Calculated properties

[GAM] Nb6Co5Rh (space group C2/m, no. 12) (remark: doubtful: it includes the strain energy of another functional's geometry): energy of mixing ΔE_mix (reference states: NbRh and NbCo, both in space group P2/m) = 12.46 meV atom⁻¹